Calculated properties

AlMo₂B₂ (Pmmn) by r²SCAN → bulk modulus 256 GPa
MgFe2Ir4Be (I41/amd) by r²SCAN → bulk modulus 236 GPa
Lu7AgGe4O20 (P1) by r²SCAN → bulk modulus 86 GPa
Cu₂O (Aem2) by r2SCAN+U → bulk modulus 81 GPa; vs measured: Cu2O (cuprite, Pn-3m): bulk modulus 110 GPa (low-temperature limit)
Nb₅N₆ (Cmmm) by r²SCAN → bulk modulus 290 GPa
Sc4SiN3 (P63/mmc) by r2SCAN+rVV10 → bulk modulus 168 GPa
MnFe3Co4 (R-3m) by r²SCAN → bulk modulus 203 GPa
TiBe₂Sr₄BaN₆ (P4/nmm) by GGA-PBEsol → bulk modulus 86 GPa
Cr₄B₃N (Cmcm) by r²SCAN → bulk modulus 277 GPa
RhCu₆La₇O₂₁ (R-3) by r²SCAN → bulk modulus 175 GPa
Pd₁₅RhY₄ (P4/mmm) by r²SCAN → bulk modulus 146 GPa
BaSrGe2 (Pmmn) by r²SCAN → bulk modulus 35 GPa
Y₂Na₂B₂TeO₁₀ (P2₁/c) by r²SCAN → bulk modulus 107 GPa
Zr₁₀Lu₁₂GeSiO₄₂ (P1) by r²SCAN → bulk modulus 114 GPa
Tm2GaSiSe4 (P-3m1) by r²SCAN → bulk modulus 25 GPa
CsKBiS2 (Pc) by r2SCAN+rVV10 → bulk modulus 12 GPa
La2ThHfO7 (Cmcm) by r2SCAN+rVV10 → bulk modulus 172 GPa
K2MgGeTe4 (I-42m) by r2SCAN+rVV10 → bulk modulus 22 GPa
Be₂PoTe (I-42d) by r²SCAN → bulk modulus 55 GPa
Au₃Mg (I4/mmm) by r²SCAN → bulk modulus 126 GPa
Zr₂AlSiTe₂ (P-4m2) by r²SCAN → bulk modulus 38 GPa
Fe₁₇V₂O₄₈P₁₁ (P1) by r2SCAN+U → bulk modulus 95 GPa
TiMoC2 (P63/mmc) by r²SCAN → bulk modulus 314 GPa
GeSiB₅ (C2) by GGA-PBEsol → bulk modulus 158 GPa
Hg₃MgSe₄ (P-43m) by r2SCAN+rVV10 → bulk modulus 52 GPa
Ta5Zn (P4/mmm) by r²SCAN → bulk modulus 191 GPa
TaHf₃C₃N (Pm-3m) by r²SCAN → bulk modulus 280 GPa
Ta₄YC₅ (I4/m) by r²SCAN → bulk modulus 288 GPa
TlHf9TaO21 (P-1) by r²SCAN → bulk modulus 127 GPa
Al₂Ga₂Zn₅Ni₈Zr (Amm2) by r²SCAN → bulk modulus 149 GPa
InIrRuHf (P6₃mc) by r²SCAN → bulk modulus 175 GPa
LiScHfZrS6 (C2) by r2SCAN+rVV10 → bulk modulus 43 GPa